Simulation summary

Calculations on O interstitial migration in ZrSi2 [Cmcm, #63] (along [010], the slowest diffusion direction) with r2SCAN+rVV10 + harmonic transition-state theory on rescaled r2SCAN geometries and vibrations (remark: not checked against measurements; an unconverged hop may be higher; most of the impurity would be trapped at vacancies, so a measured diffusivity would be lower) yield a log10 of the diffusivity in m²/s (100 °C) of -25.4, a log10 of the diffusivity in m²/s (400 °C) of -17.0, a log10 of the diffusivity in m²/s (800 °C) of -13.1, an activation energy of diffusion (Arrhenius slope at 400 °C) of 1.40 eV and a log10 of the diffusion prefactor D0 in m²/s (400 °C) of -6.5.

With r2SCAN + harmonic transition-state theory, we obtain for N interstitial migration in PtAl2 [Fm-3m, #225] (remark: not checked against measurements; the lowest interstitial has a host atom off its site, which may take a high barrier to reach; in the undisturbed crystal it would dissolve less, bind to vacancies much more strongly and perhaps move faster) a log10 of the diffusivity in m²/s (100 °C) of -25.7, a log10 of the diffusivity in m²/s (400 °C) of -17.3, a log10 of the diffusivity in m²/s (800 °C) of -13.4, an activation energy of diffusion (Arrhenius slope at 400 °C) of 1.39 eV and a log10 of the diffusion prefactor D0 in m²/s (400 °C) of -6.8.